Computed values

Experimentally, undoped GaN (cubic, F-43m) has a band gap of 3.3 eV.
Task: estimate the HSE06 result for the F_{N} defect in zinc blende gallium nitride (substituted fraction x = 1/16).
Answer: computed widest gap near the Fermi level 1.942 eV and computed gap between filled and empty levels 1.942 eV

Task: estimate the r²SCAN+rVV10 result for Te substituting for Br in BeCu2Br4 (I-42m) (1 in 20).
Answer: computed widest gap near the Fermi level 1.947 eV and computed gap between filled and empty levels 0.226 eV

Task: estimate the r2SCAN result for the neutral Sb_{i} defect in Al6As5Sb (Pmm2) (48-site supercell).
Answer: computed widest gap near the Fermi level 0.490 eV and computed gap between filled and empty levels 0.000 eV

Q: What does PBEsol give for vanadium incorporated on the Hf sublattice in Ba3Hf2O7 (I4/mmm) (substituted fraction x = 1/4)?
A: The computed widest gap near the Fermi level is 1.411 eV and the computed gap between filled and empty levels is 0.042 eV.